DFT results

cubic PaRbO₃ (space group #221), temperature: 1200
functional: PET-MAD corrected by r²SCAN
mean linear thermal expansion from 300 K to 1200 K in dynamics under a potential corrected by DFT: 7.5 10⁻⁶/K
largest less least expansion among the cell's axes, from 300 K to 1200 K, in dynamics under a potential corrected by DFT: 0.0 10⁻⁶/K
size of the mean linear thermal expansion from 300 to 1200 K: 7.5 10⁻⁶/K